{"formula": "clean Si(100)-p(2×2) surface with asymmetric dimers", "case": "N atom (bonded to 3 C, and to Si of the surface) of intact adsorbed NMe3, coverage 0.85 per nm²", "xc": "r2SCAN+rVV10", "nitrogen–carbon bond length [angstrom]": 1.49, "N(adsorbate)-Si(surface) bond distance [angstrom]": 1.98, "height above the topmost non-hydrogen atom of the adsorbate-free surface [angstrom]": 1.5}
{"formula": "clean β-Si₃N₄(0001) slab", "case": "N atom (in C3H8N; bonded to 2 C, and to Si of the surface) of the adsorbed product of the step Hf(NEtMe)4 → Hf(NEtMe)3* + NEtMe*, coverage 0.67 per nm²", "xc": "r2SCAN+rVV10", "remark": "the surface is metastable, as it has a lower form; the product may have lower forms", "nitrogen–carbon bond length [angstrom]": 1.45, "N(adsorbate)-Si(surface) bond distance [angstrom]": 1.73, "height above the topmost non-hydrogen atom of the adsorbate-free surface [angstrom]": 1.3}